Computed values

With PET-OMAD-S (machine-learned potential), we obtain for the (10-10) facet of δ-AuSn [#194] (d_slab = 7.5 Å) a surface energy σ of 0.7 J m-2.
In experiments on In (I4/mmm), the mean surface energy is 0.674 J/m² (high temperature, near melting point). With optB88-vdW, we obtain for the (001) facet of body-centered tetragonal In (d_slab = 4.6 Å) a surface energy σ of 0.5 J m-2.
Calculations on the (100) facet of Co1 Fe1 [#65] (d_slab = 6.9 Å) with GGA-PBEsol yield a surface energy σ of 2.9 J m-2.
Calculations on the (11-20) facet of Ca2 Cl1 F3 [#160] (d_slab = 5.9 Å) with GGA-PBE yield a surface energy σ of 0.5 J m-2.
With PET-OMAD-S (machine-learned potential), we obtain for the (10-10) facet of C2 Hf1 Ta1 [#166] (d_slab = 3.7 Å) a surface energy σ of 3.1 J m-2.
With DFT-LDA, we obtain for the (100) facet of Hg2 Mg1 [#139] (d_slab = 9.8 Å) (remark: doubtful: it includes the strain energy of another functional's geometry) a surface energy σ of 0.8 J m-2.
With GGA-PBEsol, we obtain for the (100) facet of As1 Fe1 Li1 [#129] (d_slab = 5.6 Å) (remark: doubtful) a surface energy σ of 1.6 J m-2.
Calculations on the (100) surface of In4GaPAs4 [I-4m2] (8.4 Å film) with revTPSS (remark: doubtful: it includes the strain energy of another functional's geometry) yield a surface energy σ of 0.5 J m-2.
Calculations on the (11-20) facet of ordered Ta0.5Nb0.5N [#187] (d_slab = 5.9 Å) with DFT-LDA (remark: doubtful: it includes the strain energy of another functional's geometry) yield a surface energy σ of 3.7 J m-2.
Calculations on the (10-10) surface of wurtzite HgS [P63mc] (14.7 Å film) with PBE+rVV10L (remark: doubtful: it includes the strain energy of another functional's geometry) yield a surface energy σ of 0.3 J m-2.
With GGA-PBE, we obtain for the (110) facet of C2 Ta1 Zr1 [#123] (d_slab = 6.9 Å) a surface energy σ of 1.4 J m-2.
Calculations on the (11-20) surface of CaHfNP [R3m] (7.0 Å film) with PET-OMat-S (machine-learned potential) yield a surface energy σ of 0.9 J m-2.
Calculations on the (001) facet of rock-salt ZrN (d_slab = 6.8 Å) with r²SCAN+rVV10 (remark: doubtful: it includes the strain energy of another functional's geometry) yield a surface energy σ of 1.8 J m-2.
Calculations on the (110) facet of Ge1 Mo1 Si3 W1 [#99] (d_slab = 6.9 Å) with GGA-PBE yield a surface energy σ of 2.0 J m-2.
With GGA-PBE, we obtain for the (110) surface of PbGe [F-43m] (11.4 Å film) a surface energy σ of 0.5 J m-2.
With GGA-PBE, we obtain for the (001) surface of CdIn2 [C2/m] (22.8 Å film) (remark: doubtful: it includes the strain energy of another functional's geometry) a surface energy σ of 0.2 J m-2.
With r²SCAN, we obtain for the (110) facet of Ru1 Te1 Ti1 [#216] (d_slab = 10.7 Å) a surface energy σ of 1.4 J m-2.
Measurements on Nb (Im-3m) find a mean surface energy of 2.1 J/m² (high temperature, near melting point). With GGA-PBEsol, we obtain for the (111) facet of Nb [#229] (d_slab = 6.7 Å) a surface energy σ of 2.7 J m-2.
With PET-OMat-S (machine-learned potential), we obtain for the (100) surface of HfTiCu2Ge2 [I4mm] (5.5 Å film) a surface energy σ of 1.8 J m-2.
In the lab, Cu (Fm-3m) shows a mean surface energy of 1.7 J/m² (solid-vapor). Calculations on the (111) facet of Cu [#225] (d_slab = 4.1 Å) with GGA-PBEsol yield a surface energy σ of 1.6 J m-2.
Calculations on the (100) surface of CdZn2S3 [I-4m2] (5.9 Å film) with PBE+U (remark: doubtful: it includes the strain energy of another functional's geometry) yield a surface energy σ of 0.4 J m-2.
Calculations on the (11-20) facet of Al2 As5 Ga2 In1 [#160] (d_slab = 6.1 Å) with DFT-LDA yield a surface energy σ of 0.8 J m-2.
Calculations on the (100) surface of W2Co2BAs [Pmn21] (6.8 Å film) with GGA-PBEsol yield a surface energy σ of 2.8 J m-2.
With GGA-PBE, we obtain for the (110) surface of LiFe2ZnAs2 [Pmma] (5.8 Å film) (remark: doubtful: it includes the strain energy of another functional's geometry) a surface energy σ of 1.2 J m-2.